## tetragonal Ca2MnCuO6 (P4/mmm, #123)
GGA-PBE results
density of states within about 0.2 eV of the Fermi energy: 0.650 states/eV per atom
spin polarization P close to the Fermi level: 53.49 %
max. atomic spin moment ms: 1.964 μB

## orthorhombic HfTi2ZrSi4 (Pmmm, #47), in the HfTi2VSi4 lattice
LAK results
density of states within about 0.2 eV of the Fermi energy: 0.470 states/eV per atom

## hexagonal Au2CuSn (P-6m2, #187)
rev-vdW-DF2 results
density of states within about 0.2 eV of the Fermi energy: 0.341 states/eV per atom
average vF: 9.248 10⁵ m/s

## HfSnSe4 (P4/mmm), at 2 GPa
LDA results
density of states within about 0.2 eV of the Fermi energy: 0.578 states/eV per atom

## orthorhombic Ta2Cr3CN4 (Amm2, #38)
r²SCAN results
density of states within about 0.2 eV of the Fermi energy: 0.308 states/eV per atom
spin polarization P close to the Fermi level: 50.17 %
max. atomic spin moment ms: 0.937 μB

## tetragonal Pd3Ga2AlI2 (I-4m2, #119)
GGA-PBE results
density of states within about 0.2 eV of the Fermi energy: 0.299 states/eV per atom

## rhombohedral AgCu5Al2 (R-3m, #166)
revTPSS results
density of states within about 0.2 eV of the Fermi energy: 0.267 states/eV per atom

## orthorhombic PtNiGe2 (Pmc21, #26)
GGA-PBEsol results
density of states within about 0.2 eV of the Fermi energy: 0.307 states/eV per atom

## rhombohedral TiHfCSi (R3m, #160)
GGA-PBEsol results
density of states within about 0.2 eV of the Fermi energy: 0.390 states/eV per atom
average vF: 4.836 10⁵ m/s
Drude ħω_p (rms average over x, y and z): 4.667 eV
basal-plane Drude plasma energy ħω_p: 4.944 eV
ωp ∥ c: 4.055 eV
orientationally averaged ρλ figure of merit: 13.06 10⁻¹⁶ Ω m²

## orthorhombic NiCu (Cmmm, #65)
rev-vdW-DF2 results
remark: doubtful
density of states within about 0.2 eV of the Fermi energy: 0.897 states/eV per atom

## orthorhombic TlInAsI (Fmmm, #69)
SCAN results
remark: doubtful
density of states within about 0.2 eV of the Fermi energy: 0.078 states/eV per atom

## cubic LaB6 (lanthanum hexaboride) (Pm-3m, #221), under uniaxial strain of +1.5% in the [001] direction, other dimensions fixed
PBEsol+D3(BJ) results
density of states within about 0.2 eV of the Fermi energy: 0.127 states/eV per atom
E_strain: 3.363 meV per atom
σ_uniaxial (tensile > 0): 7.313 GPa

## rhombohedral Eu2ZnAl3 (R-3m, #166)
LDA results
remark: doubtful
density of states within about 0.2 eV of the Fermi energy: 1.072 states/eV per atom
spin polarization P close to the Fermi level: 47.38 %

## rhombohedral MgRuAs2 (R3m, #160)
r2SCAN+rVV10 results
density of states within about 0.2 eV of the Fermi energy: 0.882 states/eV per atom
average vF: 3.360 10⁵ m/s

## hexagonal Pd4SiGe (P-6m2, #187)
GGA-PBEsol results
density of states within about 0.2 eV of the Fermi energy: 0.480 states/eV per atom

## orthorhombic PtSn4 (Ccce, #68), uniaxial [001] strain of -1.5%
GGA-PBE results
density of states within about 0.2 eV of the Fermi energy: 0.350 states/eV per atom

## monoclinic RuPdNi2Ge4 (Pm, #6)
LDA results
density of states within about 0.2 eV of the Fermi energy: 0.362 states/eV per atom

## orthorhombic Ti2MoAl5 (Pmm2, #25)
GGA-PBEsol results
density of states within about 0.2 eV of the Fermi energy: 0.597 states/eV per atom

## RuGa (Pm-3m), on the lattice of RuSi
WC results
density of states within about 0.2 eV of the Fermi energy: 0.790 states/eV per atom
average vF: 5.241 10⁵ m/s

## hexagonal TaReS2Te2 (P-6m2, #187)
rev-vdW-DF2 results
density of states within about 0.2 eV of the Fermi energy: 0.596 states/eV per atom

## trigonal Co2CuAl2 (P3m1, #156)
GGA-PBEsol results
remark: doubtful
density of states within about 0.2 eV of the Fermi energy: 0.741 states/eV per atom

## tetragonal Ag2Cu2SeTe (P4mm, #99)
r2SCAN+rVV10 results
density of states within about 0.2 eV of the Fermi energy: 0.070 states/eV per atom

## trigonal Ti6O (P-31m, #162)
revTPSS results
density of states within about 0.2 eV of the Fermi energy: 0.707 states/eV per atom

## monoclinic Cu3GeO4 (Cm, #8), in the Sn3GeO4 lattice
vdW-DF-cx results
density of states within about 0.2 eV of the Fermi energy: 0.797 states/eV per atom
max. atomic spin moment ms: 0.008 μB